When neutral As_Ga in rhombohedral TlGaPAs (R3m) (relative to the pure elements, supercell of 28 atoms) is calculated with GGA-PBEsol, the formation energy is 1.78 eV.
We ran PBE+D3(BJ) on neutral Hᵢ in trigonal InGaAlN₃ (P3m1) (relative to the pure elements, supercell of 24 atoms) (remark: doubtful: it includes the strain energy of another functional's geometry) and found that its formation energy is 1.88 eV.
We ran GGA-PBEsol on neutral V_Se in trigonal Ge₃SSeTe (P3m1) (relative to the pure elements, supercell of 24 atoms) and found that its formation energy is 2.16 eV.
We ran GGA-PBE on neutral V_Sb (8-fold site) in trigonal CdZrSb₂ (P3m1) (relative to the pure elements, supercell of 36 atoms) and found that its formation energy is 1.10 eV.